* tetragonal copper germanide (Cu3Ge) (I4/mmm, #139), (1 0 0) slab, film 7.3 angstroms in thickness: r²SCAN N(E) within ~0.2 eV of E_F 0.328 states/eV per atom
* cubic ScZrZn2 intermetallic (Fm-3m, #225): DFT-LDA N(E) within ~0.2 eV of E_F 0.948 states/eV per atom, avg. Fermi velocity v_F 2.463 10⁵ m/s, Hill-averaged shear modulus G_H 45.06 GPa, E_Hill 118.5 GPa, c11 133.9 GPa, c12 93.11 GPa
* tetragonal ytterbium nickel arsenide (YbNi4As2) (P4_2/mnm, #136), (0 0 1) slab, film 9.2 angstroms in thickness: MS1 N(E) within ~0.2 eV of E_F 0.837 states/eV per atom
* BaPtAuBi2 (P21/m), (010) surface, 9.8 Å film: DFT-LDA N(E) within ~0.2 eV of E_F 0.420 states/eV per atom
* CaPt2Ga2 intermetallic, (100)-oriented film, film thickness ~8 Å, plane indexed on the ordered lattice, Ba replacing the outermost Ca atoms: r²SCAN N(E) within ~0.2 eV of E_F 0.444 states/eV per atom
* MoIr intermetallic, (110)-oriented film, ~10 Å slab cut parallel to {100} of the cubic parent structure, with Cu occupying the outermost Ir sites: vdW-DF N(E) within ~0.2 eV of E_F 0.989 states/eV per atom
* tetragonal Mg4AlSn intermetallic (P4/mmm, #123), (1 0 1) slab, film 7.7 angstroms in thickness: HSE N(E) within ~0.2 eV of E_F 0.173 states/eV per atom
* MgRuRhSi (F-43m), (110) surface, 8.4 Å film: r²SCAN (remark: doubtful) N(E) within ~0.2 eV of E_F 0.508 states/eV per atom
* hexagonal lutetium gold silicide (LuAuSi) (P-6m2, #187), (11-20) slab, film 4.3 angstroms in thickness: HSE (remark: doubtful) N(E) within ~0.2 eV of E_F 0.658 states/eV per atom
* Ba2AgCu (P21/m): MS-B86bl N(E) within ~0.2 eV of E_F 0.735 states/eV per atom
* ScNi (Pm-3m), (110) surface, 17.7 Å film: r²SCAN N(E) within ~0.2 eV of E_F 0.638 states/eV per atom
* Ca4PdIn (C2/c), (001) surface, 11.2 Å film: r²SCAN N(E) within ~0.2 eV of E_F 0.556 states/eV per atom
* orthorhombic zirconium zinc silicide (Zr2ZnSi) (Amm2, #38), (0 1 0) slab, film 5.7 angstroms in thickness: r2SCAN+D3(BJ) N(E) within ~0.2 eV of E_F 0.914 states/eV per atom
* LaN2 (C2/c): optPBE-vdW N(E) within ~0.2 eV of E_F 0.545 states/eV per atom
* ZrTiTe3 (P21/m), (010) surface, 5.7 Å film: DFT-LDA N(E) within ~0.2 eV of E_F 0.671 states/eV per atom
* tetragonal Nb2Hf3C3N2 (I4/mmm, #139): DFT-LDA N(E) within ~0.2 eV of E_F 0.325 states/eV per atom
* tetragonal zirconium ruthenium silicide (ZrRu2Si2) (I4/mmm, #139), (1 0 0) slab, film 8.1 angstroms in thickness: r²SCAN N(E) within ~0.2 eV of E_F 0.566 states/eV per atom
* tetragonal MnPd4 intermetallic (I4/m, #87), (1 1 0) slab, film 12.9 angstroms in thickness: N12 (remark: not the ground state) N(E) within ~0.2 eV of E_F 1.169 states/eV per atom, spin polarization P close to the Fermi level 13.73 %, largest atomic spin magnetic moment 3.900 Bohr magnetons
* cubic ZrNbMn2 intermetallic (Fm-3m, #225), (1 1 0) slab, film 8.7 angstroms in thickness: DFT-LDA N(E) within ~0.2 eV of E_F 1.374 states/eV per atom, spin polarization P close to the Fermi level -27.70 %
* TaW3, (010) film, about 9 Å thick ({110} on the underlying cubic axes), with Mo for the outermost Ta: HSE (remark: doubtful) N(E) within ~0.2 eV of E_F 0.544 states/eV per atom
* W2Rh3Zn (P4/mmm), (110) surface, 7.8 Å film: HSE N(E) within ~0.2 eV of E_F 0.520 states/eV per atom
* monoclinic InGeTe3 (P2_1/m, #11), (0 1 0) slab, film 10.6 angstroms in thickness: DFT-LDA N(E) within ~0.2 eV of E_F 0.500 states/eV per atom
* monoclinic Pd2Au3Sn2 intermetallic (C2/m, #12), (1 0 0) slab, film 13.8 angstroms in thickness: r²SCAN N(E) within ~0.2 eV of E_F 0.247 states/eV per atom
* CeSbTe, (001)-oriented film, slab thickness of about 9 Å: PBEsol+SOC N(E) within ~0.2 eV of E_F 2.866 states/eV per atom, largest atomic spin magnetic moment 0.548 Bohr magnetons, maximum magnitude of the site-projected orbital moment 0.845 Bohr magnetons
* trigonal yttrium copper phosphide (YCu3P2) (P-3m1, #164): GGA-PBEsol N(E) within ~0.2 eV of E_F 0.088 states/eV per atom
* C54-TiSi2: r²SCAN N(E) within ~0.2 eV of E_F 0.344 states/eV per atom
* tetragonal MnFeAl intermetallic (I4mm, #107): GGA-PBEsol N(E) within ~0.2 eV of E_F 0.987 states/eV per atom, avg. Fermi velocity v_F 1.524 10⁵ m/s, spin polarization P close to the Fermi level 28.73 %, Hill-averaged shear modulus G_H 95.80 GPa, E_Hill 246.4 GPa, c11 428.7 GPa
* rhombohedral scandium iron germanide (ScFe6Ge4) (R-3m, #166), (0001) slab, film 13.1 angstroms in thickness: GGA-PBEsol (remark: not the ground state) N(E) within ~0.2 eV of E_F 0.951 states/eV per atom, spin polarization P close to the Fermi level -26.10 %, largest atomic spin magnetic moment 2.057 Bohr magnetons
* tetragonal ordered Ta0.8Nb0.2 (I4/m, #87), (0 0 1) slab, film 11.5 angstroms in thickness: r2SCAN+SOC N(E) within ~0.2 eV of E_F 1.010 states/eV per atom
* orthorhombic TaW2Mo intermetallic (Immm, #71): vdW-DF3-opt1 N(E) within ~0.2 eV of E_F 0.416 states/eV per atom, avg. Fermi velocity v_F 7.596 10⁵ m/s
* rhombohedral FePd3 intermetallic (R-3m, #166), (11-20) slab, film 8.2 angstroms in thickness: GGA-PBEsol N(E) within ~0.2 eV of E_F 1.105 states/eV per atom, spin polarization P close to the Fermi level -29.58 %, largest atomic spin magnetic moment 3.167 Bohr magnetons
* tetragonal calcium lanthanum cobalt arsenide (CaLaCo4As4) (P4/mmm, #123), (1 0 1) slab, film 14.8 angstroms in thickness: GGA-PBEsol N(E) within ~0.2 eV of E_F 0.649 states/eV per atom, spin polarization P close to the Fermi level 11.22 %, largest atomic spin magnetic moment 0.741 Bohr magnetons